Computed values

Q: What does PBE give for Pt(110) (9.8-Å-thick slab)?
A: The average nearest-neighbor distance ⟨dNN⟩ is 2.704 Å, the slab thickness between the outermost nuclei is 8.116 Å and the shortest interatomic contact is 2.689 Å.

Q: What does PBEsol give for MnP-type MoAs(001) (#62) (12.8-Å-thick slab)?
A: The average nearest-neighbor distance ⟨dNN⟩ is 2.521 Å, the slab thickness between the outermost nuclei is 11.88 Å and the shortest interatomic contact is 2.510 Å.

Task: estimate the PBEsol result for orthorhombic CsPbBr₃(010) (4.5-Å-thick slab).
Answer: average nearest-neighbor distance ⟨dNN⟩ 2.914 Å, slab thickness between the outermost nuclei 5.145 Å and shortest interatomic contact 2.729 Å

Task: estimate the PBE+D3(BJ) result for a 2D sheet of monoclinic TiSnS₂Se₂ (#10) (N = 2 layers).
Answer: average nearest-neighbor distance ⟨dNN⟩ 2.519 Å, distance between the outermost atomic planes 9.159 Å and average layer spacing d_avg 5.895 Å

Task: estimate the PBE result for Nb(110) (11.7-Å-thick slab).
Answer: average nearest-neighbor distance ⟨dNN⟩ 2.799 Å, slab thickness between the outermost nuclei 9.147 Å and shortest interatomic contact 2.783 Å

Q: What does PBE+D3(BJ) give for a 2D sheet of monoclinic In₃GaSe₃S (#6) (N = 2 layers)?
A: The average nearest-neighbor distance ⟨dNN⟩ is 2.540 Å, the distance between the outermost atomic planes is 13.48 Å and the average layer spacing d_avg is 8.198 Å.

Q: What does PBEsol give for C40 NbSi₂(0001) (6.6-Å-thick slab)?
A: The average nearest-neighbor distance ⟨dNN⟩ is 2.578 Å, the slab thickness between the outermost nuclei is 4.452 Å and the shortest interatomic contact is 2.552 Å.

Q: What does PBEsol give for trigonal YF₃(101̄0) (#164) (10.2-Å-thick slab)?
A: The average nearest-neighbor distance ⟨dNN⟩ is 2.222 Å, the slab thickness between the outermost nuclei is 9.030 Å and the shortest interatomic contact is 2.163 Å.

Q: What does PBEsol give for the (100) surface of Cu2Sb-type MnAlGe (P4/nmm) (9.6 Å film)?
A: The average nearest-neighbor distance ⟨dNN⟩ is 2.477 Å, the slab thickness between the outermost nuclei is 8.018 Å and the shortest interatomic contact is 2.435 Å.

Task: estimate the PBE result for orthorhombic Ta₂NbC₃(001) (#71) (4.8-Å-thick slab).
Answer: average nearest-neighbor distance ⟨dNN⟩ 2.184 Å, slab thickness between the outermost nuclei 3.202 Å and shortest interatomic contact 2.121 Å

Task: estimate the PBEsol result for rhombohedral NaBiS₂(112̄0) (#166) (4.0-Å-thick slab).
Answer: average nearest-neighbor distance ⟨dNN⟩ 2.569 Å, slab thickness between the outermost nuclei 1.659 Å and shortest interatomic contact 2.517 Å

Q: What does PBEsol give for monoclinic Ti₂SiGe(010) (#12) (5.5-Å-thick slab)?
A: The average nearest-neighbor distance ⟨dNN⟩ is 2.587 Å, the slab thickness between the outermost nuclei is 3.969 Å and the shortest interatomic contact is 2.515 Å.